First-principles data

formula; symmetry; theory; result
Hf2TaNbSi2; Immm; PET-OMat-S (machine-learned potential); largest normal-mode wavenumber at the simulation cell's Brillouin-zone center 361.2 cm-1
2H-SnS2; -; r²SCAN+D3(BJ); largest normal-mode wavenumber at the simulation cell's Brillouin-zone center 345.1 cm-1
K2Na2Cu4TeSe3; Cm, monoclinic; HSE06; "largest normal-mode wavenumber at the simulation cell's Brillouin-zone center 221.2 cm-1; ΔE_mix vs. P-3m1 KNaCu2Te2 and P-3m1 KNaCu2Se2 10.13 meV per atom"
Sc2TiIn3; P4/mmm, tetragonal; MACE-MPA-0 (machine-learned potential); largest normal-mode wavenumber at the simulation cell's Brillouin-zone center 215.3 cm-1